Simulation summary

Crystal & Space group & Theory & Remark & Result \\
\hline
FeGeLa & I4$_1$md & DFT-PBEsol & not the ground state & elastic stiffness coefficient c$_{13}$ 65.11 GPa; elastic stiffness coefficient c$_{33}$ 116.2 GPa; elastic stiffness coefficient c$_{44}$ 28.96 GPa; largest on-site spin moment 1.804 Bohr magnetons; VRH Poisson's ratio 0.340; longitudinal acoustic velocity (polycrystalline average) 4.154 km/s \\
CuHgZr$_2$ & P4/mmm & DFT-HSE06 & - & elastic stiffness coefficient c$_{13}$ 96.35 GPa; elastic stiffness coefficient c$_{33}$ 163.3 GPa; elastic stiffness coefficient c$_{44}$ 44.47 GPa; VRH Poisson's ratio 0.368; longitudinal acoustic velocity (polycrystalline average) 3.974 km/s; shear sound speed (polycrystalline) 1.817 km/s \\
FeLa$_2$MgO$_6$ & R-3 & DFT-PBEsol & - & elastic stiffness coefficient c$_{13}$ 113.4 GPa; elastic stiffness coefficient c$_{33}$ 296.0 GPa; elastic stiffness coefficient c$_{44}$ 74.44 GPa; largest on-site spin moment 1.609 Bohr magnetons; VRH Poisson's ratio 0.336; longitudinal acoustic velocity (polycrystalline average) 6.145 km/s \\
Nb$_2$WZn & P4/mmm & DFT-HSE06 & - & elastic stiffness coefficient c$_{13}$ 134.3 GPa; elastic stiffness coefficient c$_{33}$ 249.3 GPa; elastic stiffness coefficient c$_{44}$ 84.48 GPa; VRH Poisson's ratio 0.306; longitudinal acoustic velocity (polycrystalline average) 5.269 km/s; shear sound speed (polycrystalline) 2.784 km/s \\
Ga$_2$ZnZr & P4/mmm & DFT-HSE06 & - & elastic stiffness coefficient c$_{13}$ 59.68 GPa; elastic stiffness coefficient c$_{33}$ 219.7 GPa; elastic stiffness coefficient c$_{44}$ 67.97 GPa; VRH Poisson's ratio 0.225; longitudinal acoustic velocity (polycrystalline average) 5.290 km/s; shear sound speed (polycrystalline) 3.152 km/s \\
MgSrF2 & R-3m & DFT-PBEsol & - & elastic stiffness coefficient c$_{13}$ 31.38 GPa; elastic stiffness coefficient c$_{33}$ 94.81 GPa; elastic stiffness coefficient c$_{44}$ 20.09 GPa; VRH Poisson's ratio 0.408 \\
RbScTe$_2$ & R-3m & DFT-PBEsol & - & elastic stiffness coefficient c$_{13}$ 20.66 GPa; elastic stiffness coefficient c$_{33}$ 59.46 GPa; elastic stiffness coefficient c$_{44}$ 21.75 GPa; VRH Poisson's ratio 0.254; longitudinal acoustic velocity (polycrystalline average) 3.456 km/s; shear sound speed (polycrystalline) 1.985 km/s \\
InGaAl3N5 & R3m & DFT-PBEsol & - & elastic stiffness coefficient c$_{13}$ 86.51 GPa; elastic stiffness coefficient c$_{33}$ 395.8 GPa; elastic stiffness coefficient c$_{44}$ 76.87 GPa; VRH Poisson's ratio 0.278; Vickers hardness (empirical model) 14.27 GPa; longitudinal acoustic velocity (polycrystalline average) 7.997 km/s \\
N$_2$VY & R-3m & DFT-PBEsol & - & elastic stiffness coefficient c$_{13}$ 151.8 GPa; elastic stiffness coefficient c$_{33}$ 466.9 GPa; elastic stiffness coefficient c$_{44}$ 180.1 GPa; intraband plasma frequency ω$_p$ (isotropic average) 3.505 eV; intraband plasma energy for polarisation parallel to the basal plane 3.661 eV; ħω_p,c 3.172 eV \\
CuHfSc$_2$ & P4/mmm & DFT-PBEsol & - & elastic stiffness coefficient c$_{13}$ 66.70 GPa; elastic stiffness coefficient c$_{33}$ 119.4 GPa; elastic stiffness coefficient c$_{44}$ 57.69 GPa; intraband plasma frequency ω$_p$ (isotropic average) 3.878 eV; intraband plasma energy for polarisation parallel to the basal plane 4.123 eV; ħω_p,c 3.335 eV \\
SrMoF6 & R-3 & DFT-PBEsol & - & elastic stiffness coefficient c$_{13}$ 39.55 GPa; elastic stiffness coefficient c$_{33}$ 51.14 GPa; elastic stiffness coefficient c$_{44}$ 41.69 GPa; largest on-site spin moment 1.234 Bohr magnetons; VRH Poisson's ratio 0.317; longitudinal acoustic velocity (polycrystalline average) 4.696 km/s \\
IrTi$_2$ & I4/mmm & DFT-PBEsol & - & elastic stiffness coefficient c$_{13}$ 145.8 GPa; elastic stiffness coefficient c$_{33}$ 275.4 GPa; elastic stiffness coefficient c$_{44}$ 129.2 GPa; intraband plasma frequency ω$_p$ (isotropic average) 4.103 eV; intraband plasma energy for polarisation parallel to the basal plane 4.437 eV; ħω_p,c 3.336 eV \\